Calculated properties

HSE06 predicts that NiAs-type BaO (P63/mmc) has a theoretical bandgap energy of 3.77 eV. Experiment gives BaO (Fm-3m) a band gap of 4.2 eV (single crystal).
PBEsol predicts that B2 ScZn (Pm-3m) has a stiffness matrix element C44 of 72.86 GPa, a Poisson's ratio from the Hill-averaged bulk and shear moduli of 0.260, a longitudinal sound speed in the polycrystalline material of 5.379 km/s, an aggregate shear-wave velocity VS of 3.065 km/s and a Debye characteristic temperature from elastic data of 386.7 K.
PBEsol predicts that hexagonal KCdP (P63/mmc) has a Debye characteristic temperature from elastic data of 266.3 K.
HSE06 gives Heusler MgNi2In a min. optical phonon freq. at Γ (imag. as negative) of 132.3 cm⁻¹.
PBEsol on HSE06 bands with spin–orbit coupling gives rhombohedral Al2PSb (R3m) (+1.2% biaxial strain in the (0001) plane) (remark: doubtful) an electron mobility perpendicular to the strained plane at 300 K of 1213 cm²/(V s), a 300 K hole mobility μp, avg. over crystal directions of 595.7 cm²/(V s), a ⟨μh⟩ in the strained plane (300 K) of 829.9 cm²/(V s) and an out-of-plane hole mobility at 300 K (normal to the strain plane) of 127.3 cm²/(V s).
HSE06 gives Ta2O5 (Cmmm) (at 3 GPa) a unit-cell parameter a of 3.818 Å, a b of 12.96 Å, a c lattice constant of 3.837 Å, a ρ of 7.727 g/cm3, a mean nearest-neighbour (NN) spacing of 1.923 Å and a min. Ta–1NN distance of 1.889 Å. In the lab, Ta2O5 (phase not stated) at ambient pressure shows a density of 8.24 g/cm³.
AM05 gives monoclinic Ba2Bi2S5 (C2/m) a V/N of 30.3 Å3/atom.
PET-MAD-S 1.6 (machine-learned potential) predicts that Cd4HgS4Te (I-4m2) has a V/N of 27.3 Å3/atom.
PBEsol gives HfWSi (Pnma) (remark: without LO-TO splitting) a highest-frequency Γ mode without LO–TO splitting of 419 cm⁻¹.
PBEsol gives rhombohedral ZnPb4S2Te3 (R3m) (remark: doubtful: the gap is so narrow that the bands may be inverted) a directionally averaged hole effective mass (harmonic mean) of 0.755 m0.
PBEsol predicts that InGa2B2Bi5 (R3m) has a min. optical phonon freq. at Γ (imag. as negative) of 20.88 cm⁻¹.
r2SCAN gives L12 TiCo3 (Pm-3m) (-1.2% biaxial strain in the (110) plane) (remark: doubtful) a min. optical phonon freq. at Γ (imag. as negative) of 185.9 cm⁻¹.
RPA@r²SCAN gives tetragonal CaMgS2 (P4/mmm) an enthalpy of formation of -2.09 eV/atom.
BLYP gives tetragonal Mg6AuZn (I4/mmm) an enthalpy of formation of -0.22 eV/atom.
r²SCAN+D3(BJ) predicts that trigonal MgCdZn2Te4 (P3m1) has an enthalpy of formation of -0.63 eV/atom.
HSE06 gives Ac4Se3STe2 (Cm) (+1% uniaxial strain along [010], other dimensions held) a theoretical direct band gap of 3.040 eV.
mTASK gives LiZrIrSn (F-43m) a theoretical bandgap energy of 2.13 eV.
r²SCAN+rVV10 predicts that VIr2Zn (P4/mmm) (-1% biaxial strain in the (001) plane) has a density of states within about 0.2 eV of the Fermi energy of 0.725 states/eV per atom and a mean Fermi speed of 5.099 10⁵ m/s.
BEEF-vdW predicts that trigonal Hf2CN4 (P-3m1) has an electron band mass of 0.96 m0.
r2SCAN predicts that trigonal MgCd2HgS4 (P3m1) has a V/N of 24.9 Å3/atom.
AM05 gives tetragonal Ca2LaAlO (P4/mmm) a V/N of 23.0 Å3/atom.
r2SCAN gives hexagonal BaMg3Se4 (P63/mmc) (remark: without LO-TO splitting) a highest-frequency Γ mode without LO–TO splitting of 307 cm⁻¹.
MS0 gives Sc2AlTl (Fm-3m) an enthalpy of formation of -0.39 eV/atom.
PBEsol gives monoclinic Si4GeSn3 (P2) (-1.2% uniaxial strain along [001]) a V/N of 25.2 Å3/atom.